Q: What does HISS give for CaAgCuSi2 (#119) (at 4.5 GPa)?
A: The lowest Γ-point phonon frequency excluding acoustic modes (imaginary reported as negative) is 119.8 cm⁻¹.

Q: What does PBEsol give for AlP3 (#166)?
A: The lowest Γ-point phonon frequency excluding acoustic modes (imaginary reported as negative) is 136.5 cm⁻¹.

Q: What does PBEsol give for ordered Ga0.8Al0.2P (#82)?
A: The lowest Γ-point phonon frequency excluding acoustic modes (imaginary reported as negative) is 112.4 cm⁻¹, the one-third of the trace of the high-frequency dielectric tensor is 10.11, the average κ_L at 300 K is 54.54 W/mK, the κ_L (⊥ c, 300 K) is 54.77 W/mK, the lattice contribution to the c-axis thermal conductivity at 300 K is 54.09 W/mK and the directionally averaged lattice thermal conductivity at 300 K without isotope scattering is 56.29 W/mK.

In the lab, unstrained BaAl2O4 (P63) shows a refractive index of 1.683 (at 589 nm).
Task: estimate the r²SCAN result for BaAl2O4 (#5) (uniaxially strained by -2.4% along [001]).
Answer: lowest Γ-point phonon frequency excluding acoustic modes (imaginary reported as negative) 35.84 cm⁻¹, one-third of the trace of the high-frequency dielectric tensor 2.859 and long-wavelength refractive index n_∞ averaged over polarisation directions 1.691

Task: estimate the MACE-MPA-0 (machine-learned potential) result for CdHg5Se2Te4 (#8) (at 3 GPa).
Answer: lowest Γ-point phonon frequency excluding acoustic modes (imaginary reported as negative) 18.37 cm⁻¹

Q: What does EAM (force field) give for MgTi2Pt3 (#123) (remark: doubtful: it relaxed to a cell whose proportions differ from the given one's by over 8%)?
A: The lowest Γ-point phonon frequency excluding acoustic modes (imaginary reported as negative) is 42.34 cm⁻¹.

Task: estimate the PET-MAD-S 1.6 (machine-learned potential) result for CdHg2TeSSe (#4).
Answer: lowest Γ-point phonon frequency excluding acoustic modes (imaginary reported as negative) 19.24 cm⁻¹

Task: estimate the r²SCAN result for TiAgF6 (#2).
Answer: lowest Γ-point phonon frequency excluding acoustic modes (imaginary reported as negative) 90.99 cm⁻¹

Task: estimate the r²SCAN result for YFe2Ga2C (#123) ((001) in-plane biaxial strain of +1.5%).
Answer: lowest Γ-point phonon frequency excluding acoustic modes (imaginary reported as negative) 133.9 cm⁻¹

Task: estimate the r²SCAN result for MnTlAl2 (#139) (remark: not the ground state).
Answer: lowest Γ-point phonon frequency excluding acoustic modes (imaginary reported as negative) 77.62 cm⁻¹

Q: What does PBEsol give for AgPdH3 (P63/mmc)?
A: The lowest Γ-point phonon frequency excluding acoustic modes (imaginary reported as negative) is -490.8 cm⁻¹.

Task: estimate the r²SCAN result for CuScS2 (#122) (+2.25% shear deformation between [001] and [110]).
Answer: lowest Γ-point phonon frequency excluding acoustic modes (imaginary reported as negative) 65.56 cm⁻¹, one-third of the trace of the high-frequency dielectric tensor 7.558 and long-wavelength refractive index n_∞ averaged over polarisation directions 2.749

Task: estimate the r²SCAN result for Cs3KRb2Au3Br3 (Cm) (on the lattice of Cs3KRb2Au3Cl3).
Answer: lowest Γ-point phonon frequency excluding acoustic modes (imaginary reported as negative) 27.90 cm⁻¹, one-third of the trace of the high-frequency dielectric tensor 3.157 and long-wavelength refractive index n_∞ averaged over polarisation directions 1.777

Q: What does EAM (force field) give for Mg2NiCu3 (#166)?
A: The lowest Γ-point phonon frequency excluding acoustic modes (imaginary reported as negative) is 82.83 cm⁻¹.

Q: What does r2SCAN+rVV10 give for CSe (#198)?
A: The lowest Γ-point phonon frequency excluding acoustic modes (imaginary reported as negative) is 29.84 cm⁻¹.

As measured, unstrained GaN (zinc blende, F-43m) has an electronic permittivity of 5.35 (single crystal, 300 K). As measured, unstrained GaN (zincblende, F-43m) has a refractive index of 2.3 (at 1550 nm).
Task: estimate the PBEsol result for zinc-blende GaN (F-43m) (+2.4% biaxial strain in the (110) plane, other dimensions held).
Answer: lowest Γ-point phonon frequency excluding acoustic modes (imaginary reported as negative) 484.9 cm⁻¹, one-third of the trace of the high-frequency dielectric tensor 6.316 and long-wavelength refractive index n_∞ averaged over polarisation directions 2.513

Task: estimate the r²SCAN result for CsFeF6 (#166).
Answer: lowest Γ-point phonon frequency excluding acoustic modes (imaginary reported as negative) -36.65 cm⁻¹

Q: What does CHGNet 0.3.0 (machine-learned potential) give for SrCaLa4In2N2 (#139) (uniaxially strained by +3.6% along [110])?
A: The lowest Γ-point phonon frequency excluding acoustic modes (imaginary reported as negative) is -269.0 cm⁻¹.

Q: What does PBEsol give for Hf3ZrNb2N6 (#187)?
A: The lowest Γ-point phonon frequency excluding acoustic modes (imaginary reported as negative) is 68.70 cm⁻¹, the ab-plane electron-phonon resistivity at 300 K is 63.21 μΩ-cm, the phonon-induced electrical resistivity in the c direction at 300 K is 21.07 μΩ-cm, the electron-phonon coupling constant λ is 0.443 and the electronic mean free path at T = 300 K is 4.235 nm.

Q: What does HSE06 give for alpha-Ti (P63/mmc) (-0.5% uniaxial strain along [11-20])?
A: The lowest Γ-point phonon frequency excluding acoustic modes (imaginary reported as negative) is 63.44 cm⁻¹.

Task: estimate the MACE-MPA-0 (machine-learned potential) result for PdCoIn2 (#225).
Answer: lowest Γ-point phonon frequency excluding acoustic modes (imaginary reported as negative) 114.8 cm⁻¹

Task: estimate the PBEsol result for BiTaO4 (#88).
Answer: lowest Γ-point phonon frequency excluding acoustic modes (imaginary reported as negative) 50.44 cm⁻¹, one-third of the trace of the high-frequency dielectric tensor 6.051, long-wavelength refractive index n_∞ averaged over polarisation directions 2.460 and optical birefringence (extraordinary minus ordinary) -0.105

Experiment gives unstrained Nb2O5 (B, C2/c) a refractive index of 2.64 (at 632.8 nm).
Task: estimate the SOGGA11 result for Nb2O5 (#12) (uniaxially strained by +0.8% along [100]) (remark: doubtful: it relaxed to a cell whose proportions differ from the given one's by over 8%).
Answer: lowest Γ-point phonon frequency excluding acoustic modes (imaginary reported as negative) 103.4 cm⁻¹, one-third of the trace of the high-frequency dielectric tensor 3.953 and long-wavelength refractive index n_∞ averaged over polarisation directions 1.988

Task: estimate the LDA result for HgO (#154).
Answer: lowest Γ-point phonon frequency excluding acoustic modes (imaginary reported as negative) 37.26 cm⁻¹